Computed values

## FeF<sub>3</sub> (space group I4<sub>1</sub>/amd), zinc substitutional on iron, sublattice concentration 1/8
DFT-r2SCAN results
remark: doubtful: the moment doesn't fit the electron count, so bands are partly filled on this k-mesh
cell spin magnetic moment: 5.333 Bohr magnetons
max. atomic spin moment m<sub>s</sub>: 4.158 Bohr magnetons

## YSc<sub>2</sub>AlN<sub>4</sub> (space group R-3m), neutral aluminum monovacancy, periodic cell with 32 atoms
TASK results
remark: doubtful: the moment doesn't fit the electron count, so bands are partly filled on this k-mesh
cell spin magnetic moment: 2.719 Bohr magnetons
max. atomic spin moment m<sub>s</sub>: 0.169 Bohr magnetons

## Ba3NiGe2O8 (space group P-3m1), N substituting for O (5-fold site), 1 in 16
DFT-r2SCAN results
cell spin magnetic moment: 5 Bohr magnetons
max. atomic spin moment m<sub>s</sub>: 1.762 Bohr magnetons

## SiWO5 (space group C2/c), V substituting for Si, 1 in 4
TASK results
cell spin magnetic moment: 0.994 Bohr magnetons
max. atomic spin moment m<sub>s</sub>: 0.409 Bohr magnetons

## BaCdOSe (space group P63mc), Cu substituting for Cd, 1 in 8
r2SCAN+D4 results
cell spin magnetic moment: 1 Bohr magnetons
max. atomic spin moment m<sub>s</sub>: 0.438 Bohr magnetons

## Al7P4Sb3 (space group R3), neutral Sb vacancy, 42-atom cell
LAK results
cell spin magnetic moment: 1 Bohr magnetons
max. atomic spin moment m<sub>s</sub>: 0.101 Bohr magnetons

## Sr<sub>2</sub>H<sub>2</sub>BrI (space group P4mm), neutral bromine interstitial, periodic cell with 24 atoms
DFT-PBEsol results
cell spin magnetic moment: 1 Bohr magnetons
max. atomic spin moment m<sub>s</sub>: 0.050 Bohr magnetons

## chalcopyrite CuGaS<sub>2</sub>, tin substitutional on gallium, sublattice concentration 1/8
DFT-r2SCAN results
remark: doubtful
cell spin magnetic moment: 0.111 Bohr magnetons
max. atomic spin moment m<sub>s</sub>: 0.019 Bohr magnetons

## Mo2STe3 (space group P-6m2), Nb substituting for Mo (site 1 of 3), 1 in 12
r2SCAN+rVV10 results
remark: doubtful
cell spin magnetic moment: 0.146 Bohr magnetons
max. atomic spin moment m<sub>s</sub>: 0.051 Bohr magnetons

## Co<sub>5</sub>Ni<sub>4</sub> (space group I4/mmm)
DFT-PBEsol results
cell spin magnetic moment: 31.65 Bohr magnetons
max. atomic spin moment m<sub>s</sub>: 1.675 Bohr magnetons

## La<sub>2</sub>SnO<sub>5</sub> (space group Pbam), gallium substitutional on tin, sublattice concentration 1/4
TASK results
cell spin magnetic moment: 1 Bohr magnetons
max. atomic spin moment m<sub>s</sub>: 0.215 Bohr magnetons

## Cs<sub>3</sub>MnI<sub>5</sub> (space group I4/mcm), neutral iodine monovacancy (next to 1 Mn), periodic cell with 36 atoms
vdW-DF-cx results
cell spin magnetic moment: 19 Bohr magnetons
max. atomic spin moment m<sub>s</sub>: 4.346 Bohr magnetons

## ordered In<sub>0.875</sub>Ga<sub>0.125</sub>As<sub>0.125</sub>Sb<sub>0.875</sub> (space group Cm), neutral arsenic-on-indium antisite (site 7 of 7), periodic cell with 48 atoms
DFT-r2SCAN results
remark: doubtful
cell spin magnetic moment: 0.444 Bohr magnetons
max. atomic spin moment m<sub>s</sub>: 0.070 Bohr magnetons

## corundum-type In<sub>2</sub>S<sub>3</sub>, palladium substitutional on indium, sublattice concentration 1/12
TPSS results
cell spin magnetic moment: 0.958 Bohr magnetons
max. atomic spin moment m<sub>s</sub>: 0.358 Bohr magnetons

## CoAl2S4 (space group I41/amd), Hg substituting for Al, 1 in 8
DFT-PBEsol results
remark: not the ground state; doubtful: the moment doesn't fit the electron count, so bands are partly filled on this k-mesh
cell spin magnetic moment: 10.84 Bohr magnetons
max. atomic spin moment m<sub>s</sub>: 2.042 Bohr magnetons

## CsMg2Zn2As3 (space group P-4m2), neutral As vacancy (4-fold site), 32-atom cell
DFT-PBEsol results
remark: doubtful
cell spin magnetic moment: 0.333 Bohr magnetons
max. atomic spin moment m<sub>s</sub>: 0.035 Bohr magnetons

## 21R-SiC (space group R3m), sodium substitutional on silicon (site 6 of 7), 14.3% Na doping
DFT-PBEsol results
remark: doubtful: the moment doesn't fit the electron count, so bands are partly filled on this k-mesh
cell spin magnetic moment: 0.580 Bohr magnetons
max. atomic spin moment m<sub>s</sub>: 0.251 Bohr magnetons

## akimotoite (MgSiO3) (space group R-3), Re substituting for Si, 1 in 8
HLE16 results
cell spin magnetic moment: 2.999 Bohr magnetons
max. atomic spin moment m<sub>s</sub>: 2.462 Bohr magnetons

## elpasolite-type K2LiFeF6 (space group Fm-3m), neutral Li-on-Fe antisite, 40-atom cell
DFT-PBEsol results
cell spin magnetic moment: 13 Bohr magnetons
max. atomic spin moment m<sub>s</sub>: 3.449 Bohr magnetons

## Cu2HgSiS4 (space group Pmn21), Co substituting for Hg, 1 in 4
DFT (LDA) results
cell spin magnetic moment: 3.002 Bohr magnetons
max. atomic spin moment m<sub>s</sub>: 2.076 Bohr magnetons

## Rb<sub>2</sub>NaTlF<sub>6</sub> (space group Fm-3m), lead substitutional on thallium, sublattice concentration 1/4
DFT-r2SCAN results
cell spin magnetic moment: 1 Bohr magnetons
max. atomic spin moment m<sub>s</sub>: 0.236 Bohr magnetons

## NaAcFeH<sub>6</sub> (space group P3m1), neutral sodium-on-iron antisite, periodic cell with 54 atoms
MS0 results
cell spin magnetic moment: 1 Bohr magnetons
max. atomic spin moment m<sub>s</sub>: 0.430 Bohr magnetons

## Rb<sub>2</sub>KAu<sub>3</sub>Bi<sub>2</sub> (space group R-3m), tellurium substitutional on bismuth, sublattice concentration 1/8
MVS results
remark: doubtful
cell spin magnetic moment: 0.247 Bohr magnetons
max. atomic spin moment m<sub>s</sub>: 0.020 Bohr magnetons

## PbCd<sub>7</sub>S<sub>8</sub> (space group Amm2), neutral cadmium monovacancy (site 3 of 4), periodic cell with 32 atoms
PBEsol+D3(BJ) results
remark: doubtful
cell spin magnetic moment: 0.113 Bohr magnetons
max. atomic spin moment m<sub>s</sub>: 0.016 Bohr magnetons